compound & system & functional & electronic energy difference E(septet) − E(quintet) [eV] \\
\hline
gaseous MoCl(NCMe)⁻ & quintet, anion of: (acetonitrile)chloromolybdenum & PBE0-D3(BJ)//ωB97X-D3(BJ) & 0.48 \\